First-principles data

Ge2NiPd (P21/m) / PET-OMat-S (machine-learned potential) / shear modulus (Hill average) 44.70 GPa / Young's modulus (Hill average) 119.7 GPa / Poisson's ratio (Hill average) 0.339 / longitudinal speed of sound in a polycrystal 4.653 km/s / transverse speed of sound in a polycrystal 2.295 km/s / elastic Debye temperature 309.8 K
HfSe8Sn3 (Cmmm) / MACE-MPA-0 (machine-learned potential) / shear modulus (Hill average) 8.91 GPa / Young's modulus (Hill average) 24.90 GPa / Poisson's ratio (Hill average) 0.397 / longitudinal speed of sound in a polycrystal 2.946 km/s / transverse speed of sound in a polycrystal 1.216 km/s / elastic Debye temperature 136.9 K